Relaxed structures from a DFT study of one impact of a neutral 15 eV Ar atom on initially bare Si(100), with buckled dimers (p(2×2)), after adding 13.5 F per nm²; incident along the normal, aimed at a point 0.1 Å from the highest atom, on a line that passes 0.10 Å from F 1.0 Å above the top and 1.01 Å from Si 0.2 Å below the top

They can include metastable forms, forms that only their symmetry keeps from distorting, and reference structures, such as a clean host or a free molecule. Many lattices were held, and may come from another functional. Learned potentials proposed many of the starting structures, and made any amorphous part.

A slab after an impact (32 F, 32 H and 112 Si atoms), relaxed in r2SCAN with the first 64 atoms held:
176
Lattice="10.8715 10.8715 0 -10.8715 10.8715 0 0 0 24.9" pbc="T T F"
H -1.903 3.509 2
H 3.515 3.532 2.007
H -0.791 4.621 2
H 4.622 4.638 2.007
H -4.622 6.233 2.007
H 0.791 6.251 2
H -3.515 7.339 2.007
H 1.903 7.362 2
H -7.338 8.945 2
H 3.533 8.945 2
H -1.92 8.968 2.007
H 8.951 8.968 2.007
H -6.227 10.056 2
H -0.814 10.074 2.007
H 4.644 10.056 2
H 10.057 10.074 2.007
H -10.057 11.669 2.007
H -4.644 11.687 2
H 0.814 11.669 2.007
H 6.227 11.687 2
H -8.951 12.775 2.007
H -3.533 12.798 2
H 1.92 12.775 2.007
H 7.338 12.798 2
H -1.903 14.381 2
H 3.515 14.404 2.007
H -0.791 15.492 2
H 4.621 15.51 2.007
H -4.622 17.105 2.007
H 0.791 17.123 2
H -3.515 18.211 2.007
H 1.903 18.234 2
Si 0 0 2.928
Si -2.718 2.718 2.928
Si 2.718 2.718 2.928
Si -5.436 5.436 2.928
Si 0 5.436 2.928
Si 5.436 5.436 2.928
Si -8.154 8.154 2.928
Si -2.718 8.154 2.928
Si 2.718 8.154 2.928
Si 8.154 8.154 2.928
Si -5.436 10.872 2.928
Si 0 10.872 2.928
Si 5.436 10.872 2.928
Si -2.718 13.589 2.928
Si 2.718 13.589 2.928
Si 0 16.307 2.928
Si -1.359 1.359 4.287
Si -4.077 4.077 4.287
Si 1.359 4.077 4.287
Si -6.795 6.795 4.287
Si -1.359 6.795 4.287
Si 4.077 6.795 4.287
Si -9.513 9.513 4.287
Si -4.077 9.513 4.287
Si 1.359 9.513 4.287
Si 6.795 9.513 4.287
Si -6.795 12.231 4.287
Si -1.359 12.231 4.287
Si 4.077 12.231 4.287
Si -4.077 14.948 4.287
Si 1.359 14.948 4.287
Si -1.359 17.666 4.287
Si 2.713 5.442 5.626
Si 0.011 8.149 5.561
Si -2.723 10.872 5.62
Si 8.157 10.873 5.633
Si -5.43 13.579 5.573
Si -0.012 13.599 5.644
Si 5.449 13.578 5.587
Si 2.705 16.309 5.65
Si 0.005 19.006 5.575
Si -0.02 2.734 5.654
Si -2.712 5.421 5.703
Si -5.386 8.127 5.651
Si 5.421 8.158 5.655
Si -8.175 10.942 5.692
Si 2.728 10.869 5.7
Si -2.718 16.297 5.701
F -8.035 8.281 5.9
Si 1.327 6.83 6.932
Si -1.319 9.49 6.893
Si -4.142 12.2 6.946
Si -6.768 14.924 6.905
Si 4.112 14.925 6.919
Si -1.313 20.354 6.897
Si 1.324 1.423 7.045
Si 6.773 6.821 7.037
Si -6.955 9.313 6.97
Si 6.78 12.248 6.956
Si 1.348 12.276 7.024
Si 1.294 17.675 7.001
Si -1.332 4.063 7.082
Si -4.098 6.782 7.052
Si 4.096 9.487 7.093
Si -1.35 14.893 7.09
Si 2.768 2.771 8.327
Si -2.626 8.141 8.28
Si -5.483 10.787 8.273
Si -0.006 10.829 8.298
Si 2.79 13.617 8.324
Si -5.472 16.255 8.32
Si -2.643 19.049 8.295
Si -0.021 21.7 8.318
Si 0.091 5.466 8.375
Si 2.648 8.101 8.385
Si 5.534 10.865 8.393
Si -2.81 13.504 8.362
Si 8.129 13.543 8.384
Si 5.381 16.246 8.388
Si 0.048 16.285 8.395
Si 2.555 18.951 8.551
Si -3.587 9.963 9.394
Si 1.914 4.571 9.604
Si 3.611 6.285 9.565
Si 7.4 9.985 9.55
Si 9.085 11.745 9.553
Si -1.742 11.75 9.583
Si -6.81 12.15 9.601
Si 1.892 15.39 9.594
Si 3.567 17.124 9.65
Si -1.318 6.794 9.725
Si 1.246 9.476 9.741
Si 4.118 12.207 9.654
Si -4.142 14.879 9.706
Si -1.334 17.668 9.701
Si 6.765 14.877 9.76
Si 1.144 20.349 9.868
F 1.368 1.59 10.872
Si -2.985 5.68 10.922
Si 2.459 11.127 10.857
Si -8.502 11.186 10.883
F 1.436 12.384 10.91
Si -2.965 16.514 10.866
Si -5.611 13.566 10.961
F -4.101 6.847 11.08
Si -0.503 8.538 11.053
Si 5.301 13.608 11.086
F -4.088 17.652 11.109
Si -0.612 19.371 11.159
F -0.522 3.533 11.273
F -6.197 8.695 11.279
F 4.825 8.656 11.328
Si -2.494 9.853 11.366
F -0.415 14.275 11.475
Si 4.005 7.315 11.6
Si 0.877 4.212 11.652
Si -6.909 7.316 11.669
Si 8.188 9.668 11.716
F -6.641 14.543 11.711
Si 0.996 15.008 11.688
F 4.357 14.662 11.842
Si 9.157 11.75 11.937
Si -1.594 11.855 11.975
F 2.567 7.786 12.085
F -4.843 12.709 12.07
F 0.49 5.634 12.247
F 5.916 12.702 12.245
F -2.465 16.034 12.297
F 0.638 16.437 12.264
F 2.562 18.621 12.271
F -2.568 5.309 12.412
F 2.853 10.755 12.351
F -8.063 10.954 12.395
F -0.115 8.273 12.586
F 8.463 12.996 12.639
F -0.139 18.912 12.623
F -0.299 0.764 12.665
F -0.196 11.59 12.673
F 1.515 3.41 12.847
F 4.625 6.529 12.816
F -2.33 12.947 12.836
F 1.761 14.257 12.844
F -6.11 6.658 12.859
F 7.477 8.823 12.871

A slab after an impact (32 F, 32 H and 112 Si atoms), relaxed in PBEsol with the first 64 atoms held:
176
Lattice="10.8715 10.8715 0 -10.8715 10.8715 0 0 0 24.9" pbc="T T F"
H -1.903 3.509 2
H 3.515 3.532 2.007
H -0.791 4.621 2
H 4.622 4.638 2.007
H -4.622 6.233 2.007
H 0.791 6.251 2
H -3.515 7.339 2.007
H 1.903 7.362 2
H -7.338 8.945 2
H 3.533 8.945 2
H -1.92 8.968 2.007
H 8.951 8.968 2.007
H -6.227 10.056 2
H -0.814 10.074 2.007
H 4.644 10.056 2
H 10.057 10.074 2.007
H -10.057 11.669 2.007
H -4.644 11.687 2
H 0.814 11.669 2.007
H 6.227 11.687 2
H -8.951 12.775 2.007
H -3.533 12.798 2
H 1.92 12.775 2.007
H 7.338 12.798 2
H -1.903 14.381 2
H 3.515 14.404 2.007
H -0.791 15.492 2
H 4.621 15.51 2.007
H -4.622 17.105 2.007
H 0.791 17.123 2
H -3.515 18.211 2.007
H 1.903 18.234 2
Si 0 0 2.928
Si -2.718 2.718 2.928
Si 2.718 2.718 2.928
Si -5.436 5.436 2.928
Si 0 5.436 2.928
Si 5.436 5.436 2.928
Si -8.154 8.154 2.928
Si -2.718 8.154 2.928
Si 2.718 8.154 2.928
Si 8.154 8.154 2.928
Si -5.436 10.872 2.928
Si 0 10.872 2.928
Si 5.436 10.872 2.928
Si -2.718 13.589 2.928
Si 2.718 13.589 2.928
Si 0 16.307 2.928
Si -1.359 1.359 4.287
Si -4.077 4.077 4.287
Si 1.359 4.077 4.287
Si -6.795 6.795 4.287
Si -1.359 6.795 4.287
Si 4.077 6.795 4.287
Si -9.513 9.513 4.287
Si -4.077 9.513 4.287
Si 1.359 9.513 4.287
Si 6.795 9.513 4.287
Si -6.795 12.231 4.287
Si -1.359 12.231 4.287
Si 4.077 12.231 4.287
Si -4.077 14.948 4.287
Si 1.359 14.948 4.287
Si -1.359 17.666 4.287
Si -5.137 7.842 5.462
Si -0.01 2.723 5.637
Si 2.702 5.456 5.633
Si 0.005 8.153 5.563
Si 8.141 10.884 5.627
Si -5.426 13.575 5.597
Si -0.032 13.624 5.647
Si 5.434 13.592 5.578
Si -0.01 19.04 5.563
Si -2.643 5.358 5.678
Si 5.396 8.174 5.654
Si -8.188 10.923 5.713
Si -2.724 10.872 5.654
Si 2.706 10.891 5.699
Si -2.736 16.334 5.684
Si 2.704 16.342 5.655
F -6.239 8.517 6.68
Si 1.315 6.841 6.945
Si -1.311 9.495 6.901
Si 6.758 12.253 6.948
Si -6.773 14.943 6.904
Si 4.1 14.949 6.909
Si -1.334 20.38 6.902
Si 6.745 6.836 7.029
Si -4.109 12.243 6.99
Si 1.309 12.285 7.021
Si 1.322 17.764 6.957
Si 1.307 1.428 7.06
Si -1.293 4.027 7.092
Si -3.957 6.703 7.089
Si 4.041 9.481 7.087
Si -1.345 14.99 7.051
Si -7.101 9.835 7.533
Si 2.759 2.794 8.328
Si 5.371 5.411 8.335
Si -2.637 8.211 8.313
Si -0.054 10.862 8.307
Si 10.8 10.864 8.331
Si -2.72 13.578 8.343
Si 2.746 13.655 8.292
Si 5.374 16.275 8.347
Si -2.664 19.058 8.285
Si 0.053 5.489 8.38
Si 2.581 8.146 8.427
Si 5.476 10.871 8.352
Si 8.109 13.542 8.364
Si 0.076 16.368 8.361
Si -5.288 10.925 8.56
Si 2.441 19.04 8.592
Si 7.343 10.001 9.51
Si 1.89 4.601 9.578
Si 3.575 6.326 9.576
Si -1.812 11.795 9.561
Si 9.028 11.752 9.579
Si 4.027 12.192 9.603
Si 1.889 15.448 9.576
Si 3.564 17.196 9.606
Si -1.341 6.831 9.728
Si -3.399 9.987 9.662
Si -6.852 12.235 9.702
Si -4.15 14.879 9.672
Si 6.746 14.898 9.695
Si -1.35 17.687 9.699
Si 1.105 9.46 9.793
Si 1.021 20.379 9.907
Si 2.316 11.163 10.813
F 1.308 12.452 10.83
Si -3.051 16.567 10.82
F 1.263 1.593 10.854
Si -3.058 5.738 10.864
F -4.274 6.836 10.885
F 6.706 6.893 10.891
Si -8.575 11.197 10.907
Si 5.255 13.619 10.956
Si -5.671 13.718 11.043
Si -0.686 8.586 11.154
Si -0.743 19.419 11.17
F -0.566 3.548 11.273
F 4.731 8.747 11.274
F -6.242 8.776 11.298
F -0.507 14.406 11.439
Si 0.858 4.217 11.63
Si 4.007 7.353 11.628
Si -6.929 7.365 11.658
Si 8.037 9.667 11.705
F 4.283 14.683 11.692
F -6.651 14.842 11.673
Si 0.935 15.067 11.677
Si -2.806 9.402 11.885
Si -1.737 11.476 11.916
Si 9.117 11.69 11.98
F 5.97 12.741 12.094
F 0.497 5.641 12.248
F 2.594 7.761 12.241
F 2.505 18.617 12.245
F 2.777 10.882 12.319
F -5.037 12.927 12.276
F -2.682 16.217 12.335
F 0.64 16.521 12.268
F -2.734 5.4 12.395
F -8.166 10.953 12.433
F -0.013 8.203 12.572
F -0.29 11.378 12.634
F -0.231 19.023 12.648
F -0.318 0.548 12.656
F -2.428 12.731 12.653
F 1.544 3.404 12.809
F 4.795 6.616 12.795
F -6.137 6.664 12.843
F 8.53 12.94 12.781
F 1.71 14.272 12.811
F 7.307 8.822 12.861

A slab after an impact (32 F, 32 H and 112 Si atoms), relaxed in RPBE with the first 64 atoms held:
176
Lattice="10.8715 10.8715 0 -10.8715 10.8715 0 0 0 24.9" pbc="T T F"
H -1.903 3.509 2
H 3.515 3.532 2.007
H -0.791 4.621 2
H 4.622 4.638 2.007
H -4.622 6.233 2.007
H 0.791 6.251 2
H -3.515 7.339 2.007
H 1.903 7.362 2
H -7.338 8.945 2
H 3.533 8.945 2
H -1.92 8.968 2.007
H 8.951 8.968 2.007
H -6.227 10.056 2
H -0.814 10.074 2.007
H 4.644 10.056 2
H 10.057 10.074 2.007
H -10.057 11.669 2.007
H -4.644 11.687 2
H 0.814 11.669 2.007
H 6.227 11.687 2
H -8.951 12.775 2.007
H -3.533 12.798 2
H 1.92 12.775 2.007
H 7.338 12.798 2
H -1.903 14.381 2
H 3.515 14.404 2.007
H -0.791 15.492 2
H 4.621 15.51 2.007
H -4.622 17.105 2.007
H 0.791 17.123 2
H -3.515 18.211 2.007
H 1.903 18.234 2
Si 0 0 2.928
Si -2.718 2.718 2.928
Si 2.718 2.718 2.928
Si -5.436 5.436 2.928
Si 0 5.436 2.928
Si 5.436 5.436 2.928
Si -8.154 8.154 2.928
Si -2.718 8.154 2.928
Si 2.718 8.154 2.928
Si 8.154 8.154 2.928
Si -5.436 10.872 2.928
Si 0 10.872 2.928
Si 5.436 10.872 2.928
Si -2.718 13.589 2.928
Si 2.718 13.589 2.928
Si 0 16.307 2.928
Si -1.359 1.359 4.287
Si -4.077 4.077 4.287
Si 1.359 4.077 4.287
Si -6.795 6.795 4.287
Si -1.359 6.795 4.287
Si 4.077 6.795 4.287
Si -9.513 9.513 4.287
Si -4.077 9.513 4.287
Si 1.359 9.513 4.287
Si 6.795 9.513 4.287
Si -6.795 12.231 4.287
Si -1.359 12.231 4.287
Si 4.077 12.231 4.287
Si -4.077 14.948 4.287
Si 1.359 14.948 4.287
Si -1.359 17.666 4.287
Si -5.144 7.844 5.496
Si 0.003 8.156 5.607
Si 8.14 10.881 5.649
Si -5.431 13.583 5.635
Si 5.427 13.598 5.616
Si -0.004 19.036 5.602
Si -0.016 2.73 5.667
Si -2.654 5.37 5.717
Si 2.698 5.461 5.662
Si 5.403 8.169 5.686
Si -8.2 10.936 5.75
Si -2.728 10.874 5.685
Si 2.706 10.889 5.73
Si -0.023 13.617 5.678
Si -2.729 16.327 5.717
Si 2.704 16.341 5.684
F -6.266 8.539 6.706
Si 1.316 6.837 7.017
Si -1.319 9.5 6.971
Si 6.757 12.25 6.994
Si -6.776 14.962 6.97
Si 4.089 14.954 6.982
Si 1.33 17.757 7.027
Si -1.341 20.375 6.954
Si 1.301 1.448 7.125
Si 6.752 6.835 7.091
Si 4.044 9.477 7.14
Si -4.112 12.243 7.05
Si 1.302 12.275 7.091
Si -1.336 14.978 7.111
Si -1.298 4.034 7.15
Si -3.982 6.704 7.157
Si -7.119 9.847 7.602
Si 2.741 2.837 8.421
Si 5.363 5.43 8.432
Si -2.67 8.231 8.394
Si -0.076 10.871 8.424
Si 5.476 10.876 8.428
Si 10.781 10.87 8.397
Si 8.103 13.542 8.436
Si -2.702 13.556 8.427
Si 2.722 13.669 8.389
Si -2.666 19.067 8.382
Si 0.053 5.483 8.485
Si 2.58 8.152 8.519
Si 5.347 16.274 8.464
Si 0.071 16.375 8.458
Si -5.309 10.944 8.658
Si 2.444 19.035 8.697
Si 7.338 10.01 9.634
Si 3.581 6.364 9.73
Si -1.82 11.799 9.742
Si 9.032 11.769 9.691
Si 4.007 12.19 9.688
Si -4.127 14.881 9.742
Si 1.869 15.458 9.731
Si 1.883 4.626 9.755
Si -1.383 6.824 9.797
Si -3.425 9.989 9.811
Si -6.87 12.278 9.81
Si 6.721 14.859 9.812
Si 3.563 17.223 9.797
Si -1.352 17.697 9.824
Si 1.095 9.458 9.92
Si 1.006 20.384 9.99
F 1.163 1.582 10.882
Si -3.053 5.684 10.983
Si 2.362 11.126 10.98
Si -8.613 11.224 10.995
Si -3.017 16.519 10.971
F -4.275 6.784 11.079
F 6.74 6.849 11.106
F 1.359 12.426 11.077
Si 5.284 13.509 11.112
Si -5.592 13.693 11.155
Si -0.715 8.535 11.275
Si -0.738 19.436 11.316
F 4.816 8.758 11.469
F -0.494 14.35 11.639
Si 4.023 7.389 11.831
F -6.201 8.661 11.827
F -0.372 3.74 11.865
Si 8.035 9.703 11.857
F -6.46 14.854 11.9
Si 0.926 15.08 11.875
Si 1.172 4.204 11.985
Si -6.912 7.218 11.987
Si -2.844 9.377 12.065
Si -1.727 11.44 12.149
Si 9.097 11.749 12.126
F 6.015 12.445 12.096
F 4.425 14.509 12.06
F -4.925 12.785 12.309
F -2.657 5.319 12.503
F 2.634 7.892 12.457
F 2.902 10.827 12.472
F -8.239 10.992 12.545
F -2.639 16.093 12.482
F 0.554 16.529 12.468
F 2.528 18.416 12.646
F -0.046 8.011 12.666
F 1.192 5.564 12.834
F -0.206 19.077 12.813
F -0.358 0.637 12.883
F 1.958 3.139 12.894
F -0.26 11.265 12.85
F 8.471 13.037 12.865
F 4.775 6.605 13.008
F -2.351 12.676 12.995
F 1.748 14.333 13.028
F -6.118 6.333 13.062
F 7.315 8.896 13.068
